Simulation summary

r2SCAN meta-GGA predicts that Y₅Ge₆ in Cmmm, #65 has a spectral width of the hyperbolic region of 0.00 eV, a CIE 1976 a,b chroma of 3, a L* colour parameter of 73, a CIELAB a* of 2, a b* value of -2 and a smallest principal value of ħω_p of 1.93 eV.
AMSET without the carriers' screening of phonons (r2SCAN's bands fitted to HSE06's, with spin-orbit coupling) gives Rb3Ag3P2 in R-3m an AMSET hole drift mobility at T = 600 K of 2 cm²/Vs, a p-type PF_max (AMSET, 600 K) of 6.8 μW/(cm K²), a thermoelectric power from AMSET for 10¹⁹ holes/cm³ at 600 K of 547 uV/K, a figure of merit zT at 600 K and optimal hole doping, using an assumed value of κ_l of 0.36, an AMSET hole mobility along the second-best axis at 600 K of 2 cm²/Vs and a Fröhlich scattering rate for holes in the pristine material at 600 K of 450.3 per ps.
r2SCAN+U+rVV10 gives BaNd2CuO5 in P4/mbm a B_0 of 138 GPa.
r2SCANh, of the electrons alone, at long wavelengths predicts that defect chalcopyrite mercury thiogallate has an optical anisotropy Δn of 0.058 and a refractive index of 2.394. Measurements on it find a size of the birefringence of 0.06 (defect chalcopyrite, approximate) and a refractive index of 2.428 (single crystal, at 1150 nm, along c, 293 K).
HSE06+D3 gives orthorhombic silicon disulfide in Ibam, #72 a calculated smallest direct gap of 4.24 eV, a calculated density of 2.20 g/cm³ and a signed distance to the hull of all other phases (positive above) of 9 meV atom⁻¹. Experimentally, it has a density of 2.04 g/cm³ (orthorhombic).
r2SCAN meta-GGA predicts that the (110) face of ScCu₂ in I4/mmm, #139 has a vacuum work function of 3.94 eV.
r2SCAN+rVV10 gives Ca₂Bi₂O₅ in P-1, #2 a calculated density of 6.59 g/cm³, a signed distance to the hull of all other phases (positive above) of 9 meV atom⁻¹ and an atomization energy per atom of 4.86 eV per atom. Experiment gives it a density of 6.468 g/cm³ (from XRD lattice parameters).
r2SCAN+rVV10 predicts that ordered Mg₀.₅Hg₀.₅Se in I-42d, #122 (temperature: 300) has a κ_L,c(300 K) from DFT (r2SCAN) + phonon BTE of 0.68 W/m-K.